Simulation summary

At the DFT-PBEsol level, FrTlMnF₅ in Pmmm shows a ΔH_f of -2.38 eV/atom.

According to DFT-r2SCAN, Zr₂CrWTa₄C₈ in P-1 (+3% biaxial strain in the (001) plane, other dimensions held) has a total magnetic moment per atom of 0.14 μB per atom.

According to DFT-PBEsol, Ge₅Si₇C₄ in Pm (+2% uniaxial strain along [001]) has a DOS near E_F (about ±0.4 eV) of 0.126 states/eV per atom, a strain energy of 2.848 meV atom⁻¹ and a uniaxial stress (tension positive) of 3.100 GPa.

At the DFT-PBEsol level, IrCo₂GeSi₂ in Amm2 shows a cell volume per atom of 11.9 Å3/atom.

According to DFT-PBEsol, WCo2 in C2/m has a cell volume per atom of 11.8 Å3/atom.

In the lab, unstrained Si (phase not stated) shows an electron mass of 0.19 m_e (light electrons (smaller of two masses)). According to DFT-HSE06, 2H-Si (+0.75% shear strain between [0001] and [1-100]) (remark: doubtful) has a m_e* of 0.27 mₑ.

According to DFT-HSE06, Ca₂MnBiO₆ in C2/m has a largest local magnetic moment (spin contribution) of 3.167 Bohr magnetons.

At the DFT-r2SCAN level, WRuCu in I4mm (on the lattice of NbRuCu) shows an average nearest-neighbour interatomic distance of 2.666 Å and a mean bond length between the W site and its 10 nearest neighbours of 2.692 Å.

At the sX-LDA level, C₁₅H₂₆O₃S in P1 (at 0.5 GPa) shows a computed lowest direct bandgap of 5.520 eV.

At the DFT-PBEsol level, Re₂IrNi₃Ga₂ in P-4m2 (on the lattice of Mn2IrNi3Ga2) shows an average nearest-neighbour interatomic distance of 2.495 Å and a mean bond length between the Re site and its 12 nearest neighbours of 2.592 Å.

According to DFT-PBEsol, Ba5As2OTe in P4/mmm has a B_0 of 37 GPa.

According to r2SCAN+D3(BJ)-ATM, C2Cl16Si6 in P-1 (at 1.5 GPa) (remark: doubtful) has a reciprocal of the direction-averaged inverse hole effective mass of 2.973 mₑ.

According to MACE-MPA-0+D3(BJ) (machine-learned potential), CClP in I4mm has a ΔH_f of 0.79 eV/atom.

According to PET-OMat-S (machine-learned potential), LuCu2Ni2In in P-4m2 has a shear modulus (VRH average) of 51.20 GPa, a Hill Young's modulus E_H of 134.3 GPa, a single-crystal elastic constant C11 of 193.3 GPa, a single-crystal elastic constant C12 of 71.33 GPa, a single-crystal elastic constant C13 of 92.75 GPa and a single-crystal elastic constant C33 of 171.2 GPa.

According to DFT-PBEsol, Ba₃Pb₂Nb₄O₁₅ in P3m1 has a cell volume per atom of 13.9 Å3/atom.

At the optB86b-vdW level, FeIn₄ in Im-3m shows a ΔH_f of 0.06 eV/atom.

According to DFT-PBEsol, TiRhAgSn in F-43m (remark: doubtful: the cell is unstable against strain in DFT) has a single-crystal elastic constant C11 of 144.3 GPa, a single-crystal elastic constant C12 of 169.6 GPa and a single-crystal elastic constant C44 of 45.82 GPa.

At the DFT-PBEsol level, Ga3Al2SbN3As3 in P31m shows a cell volume per atom of 16.9 Å3/atom.

According to DFT-r2SCAN, Mg2HfPb in P4/mmm (+2.25% shear strain between [100] and [001]) has a DOS near E_F (about ±0.2 eV) of 0.410 states/eV per atom, an average Fermi velocity of 6.416 10⁵ m/s, a strain energy of 1.753 meV atom⁻¹ and a shearing stress (τ) of 1.125 GPa.

According to vdW-DF3-opt1, Bi₂SbTe₃ in P-3m1 (-1.5% uniaxial strain along [0001]) has a cell volume per atom of 33.1 Å3/atom.

At the MACE-MPA-0 (machine-learned potential) level, PtAg₇ in Fm-3m shows a polycrystalline longitudinal elastic wave velocity v_l of 3.558 km/s, a polycrystalline transverse sound velocity of 1.700 km/s and an elastic Debye temperature θ_D of 219.1 K.

According to SG4, HgScAu in P6₃/mmc has a ΔH_f of -0.61 eV/atom.

At the EAM (force field) level, TiTa2Mo in Fm-3m shows a minimum optical phonon frequency ω_min at the Γ point (imaginary modes negative) of 130.2 cm^-1.

At the DFT-r2SCAN level, AgAlGeS₄ in I-4 shows a minimum optical phonon frequency ω_min at the Γ point (imaginary modes negative) of 60.34 cm^-1, a threshold energy for strong absorption (10 per micrometer) of 3.174 eV, a R(589 nm) of 19.24 %, a refractive index at 589 nm of 2.563, an extinction coefficient k at 589 nm of 0.000 and a refractive index at 193 nm of 2.261.